DFT results

Task: estimate the ωB97M-V/SMD//B3LYP-D4 result for the second transition state in the aqueous oxidation of the Ge-Ge bond of GeH(GeH3)F-GeH3 (a cluster model of germanium) by HO2⁻ (3 further explicit waters, etchant at 1 mol/L, multistep oxidation; at this point: Ge-O forms, Ge-Ge breaks and O-O breaks).
Answer: Wiberg bond order between the central Ge and the leaving Ge 0.62, intrinsic atomic orbital partial charge on the central germanium atom 0.80 e and IAO partial charge of the leaving germanium atom 0.18 e

Task: estimate the r2SCAN+rVV10 + SOC result for Zr substituting for Se in free-standing monolayer 1T-ZrSe2 (remark: a shallow level, mostly set by the cell's size; depends on the cell's size; the same atoms are lower as another defect; such values missed their lab check).
Answer: (0/1+) CTL above the VBM 0.56 eV, donor ionization energy (0/1+) 0.13 eV and vacuum-aligned ε(+1/0) -5.28 eV

Task: estimate the r2SCAN ΔSCF on r2SCAN+rVV10 geometries result for a surface Ir atom (bonded to H and 9 Ir, and to B of the adsorbate; 0.1 Å above the adsorbate-free surface's top heavy atom; one of 3 alike) beside intact adsorbed BH3 on bare Ir(111) (coverage 0.98 per nm²) (remark: its lab check passed, but had no case like this; at best metastable, as a reacted form is lower).
Answer: Ir 4f7/2 core-electron binding energy (CEBE) from EF on a scale anchored to one measured line 60.67 eV, Ir 4f7/2 binding energy shift relative to the substrate peak -0.14 eV, initial-state term of ΔEB(Ir 4f7/2) relative to the substrate line -0.24 eV and screening component of the substrate-referenced iridium 4f7/2 binding-energy shift 0.10 eV

Q: What does harmonic transition-state theory on rev-vdW-DF2 give for C–H bond scission in C5H6* to give C5H5* and H* on Mo(321) (remark: this method missed its lab check on barriers)?
A: The log10 of the rate constant of the forward reaction in s⁻¹ at 200 °C is 10.2, the log10 of the rate constant of the forward reaction in s⁻¹ at 300 °C is 10.7, the log10 of the rate constant of the forward reaction in s⁻¹ at 400 °C is 11.1, the 300 °C reverse rate constant per site at unit coverages, log10(k/s⁻¹) is 0.5 and the common logarithm of the reaction probability per molecule striking the surface from the gas at 300 °C is 0.0.

Q: What does HISS give for W on Ga's site in wurtzite GaN (P63mc) (net spin 0 μB at charge +3 and 1 μB at charge +2) (remark: such values missed their lab check)?
A: The emission bandwidth at 0 K for electron capture by a center of charge +3 is 0.46 eV and the FWHM at 0 K of the luminescence from hole capture by a centre of charge +2 is 0.48 eV.

Task: estimate the PBE0-D3(BJ)//ωB97X-D3(BJ) result for Br⁻ production by DEA to gas-phase SbBr2 with SbBr as the neutral fragment (remark: not checked against measurements).
Answer: thermodynamic threshold (T = 0 K) -0.54 eV

Q: What does RPBE give for the Lu adatom on Lu-terminated C15 Al2Lu(100) (ideal cut, lowest-energy termination) (remark: the same calculation in r2SCAN missed its lab check on pure metals' adatoms; its lowest form is Lu on Al's site plus Al adatom; this ideal face wouldn't be stable in equilibrium)?
A: The diffusion barrier along the slower of two orthogonal surface directions is 1.20 eV, the activation energy of diffusion, formation plus migration (along the slower of two perpendicular surface axes, stoichiometric crystal at 300 °C) is 1.63 eV, the migration barrier counted from the lowest metastable state on its path (along the slower of two perpendicular surface axes) is 0.70 eV, the fast-axis migration energy (faster of two orthogonal surface axes) is 0.89 eV, the activation energy of diffusion, formation plus migration (along the faster of two perpendicular surface axes, stoichiometric crystal at 300 °C) is 1.32 eV and the migration barrier counted from the lowest metastable state on its path (along the faster of two perpendicular surface axes) is 0.39 eV.

Q: What does rev-vdW-DF2//r2SCAN+rVV10 give for the reaction Sn (adatom) + Ga (top layer) → Sn (top layer) + Ga (adatom) (an adatom's exchange into the top layer) on clean GaAs(110) (1.35 nm² cell) (remark: not checked against measurements)?
A: The energy of reaction is -0.14 eV.

Task: estimate the RPBE//rev-vdW-DF2 result for the reaction cyclo[CH(SiI2)CHCHCHCH]* → (Cp)* + SiI2* on Si-terminated C54-TiSi2(111).
Answer: intrinsic activation energy of the surface step, from the adsorbed reactant 0.53 eV

Q: What does HSE06 ΔSCF on r2SCAN+rVV10 geometries give for a C atom (in C12H15Hf; bonded to 3 C and Hf; one of 2 alike) of the adsorbed product of the step O-Hf(MeCp)2(OMe)* → O-HfH(MeCp)2* + H2C=O (earlier: Hf(MeCp)2Me(OMe) binds at O-H and loses Me as CH4) on low-cristobalite SiO2 (101) facet terminated by single silanols at 4.9/nm² (coverage 0.61 × 10¹⁴ cm⁻²) (remark: not checked against measurements; the product may have lower forms)?
A: The core-level C 1s binding-energy shift (relative to C bonded to 3 C and Hf in gaseous Hf(MeCp)2Me(OMe)) is 0.57 eV.

Q: What does DFT-r2SCAN give for Mo at the fcc Cu Σ5 (210)[001] symmetric tilt GB (1 solute atom per 0.86 nm²) (remark: only its sign was checked against measurements)?
A: The Rice-Wang strengthening energy per solute atom (positive = strengthening, negative = embrittling), solute left at its as-cleaved site is 0.78 eV and the change in work of separation per unit area (solute left in its as-cleaved position) is 0.15 J m⁻².

Task: estimate the transition-state theory on r2SCAN+rVV10 result for the reaction Ru(chd)(CO)3 → Ru(chd)(CO)2* + CO* (Ru(chd)(CO)3 = tricarbonyl(1,3-cyclohexadiene)ruthenium) at a full inhibitor layer of butanethiol (bound by BuSH → C4H9S* + ½ H2; 5.6 per nm²), less one molecule per cell, on clean TiN (100) facet (A = 1.78 nm², P = 10 Pa) (remark: not checked against measurements; an upper limit; from a constrained structure, not a true saddle; the final products' energy is unknown; the inhibitors move aside, over an unknown barrier; the reference layer relaxed to a lower form; the true top may be higher; with estimated vibrations).
Answer: lg(r_net / s⁻¹) per site, competing pathways excluded, T = 150 °C -25.3, lg(r_net / s⁻¹) per site, competing pathways excluded, T = 250 °C -21.0 and lg(r_net / s⁻¹) per site, competing pathways excluded, T = 350 °C -18.1

Q: What does r2SCAN+rVV10 give for the etch step F2(g) → F (on 1 S) + F (on 3 Mo) (F2 breaking its F-F bond) on monolayer MoS2, with one top S in 16 missing (lateral cell size: 1.40 nm²) (remark: charges from the smooth valence density)?
A: The net Bader charge on the atoms originating from the gas, with the products adsorbed is -1.33 e.

Q: What does DFT-r2SCAN give for N on O's site in amorphous In-Ga-Zn oxide (In:Ga:Zn = 1:2:1) (charge +1, as N bonded to an O, with O bonded to Ga at 2.00 Å, Ga at 2.18 Å, In at 2.29 Å, and N bonded to Ga at 1.93 Å, Ga at 1.97 Å, Zn at 2.23 Å) (remark: a learned potential made the glass)?
A: The O–N bond length is 1.554 Å, the highest harmonic vibrational frequency of the defect atoms (host fixed) is 716 cm-1, the Bader charge of that O is -0.94 e and the Bader charge of that N is -0.95 e.

Task: estimate the LC-ωPBE-D3(BJ)/SMD//B3LYP-D4 result for the aqueous cleavage of the Si-O bond of Si(CH2Cl)(OH)2-OSiH3 (a cluster model of a low-k film or a silane's monolayer) by HF with H3O⁺ (extra explicit H2O: 3, etchant: 1 mol/L, preassociated, mechanism: associative) (remark: this method missed its lab check).
Answer: G_rel of the product complex (25 °C, reference: infinitely separated reactants) 17.3 kJ mol⁻¹

Task: estimate the DD-PBE0 result for interstitial H in amorphous Ga-Zn oxide (Ga:Zn = 2:1) (mean over samples, Fermi level at the conduction band minimum, against ½H2) (remark: a learned potential made the glass; not checked against measurements).
Answer: formation energy E^f[X^q] of the lowest-energy site, q = +1 0.18 eV and defect formation energy at the lowest-energy site (q = -1, only the hydride counted for q = -1) -0.51 eV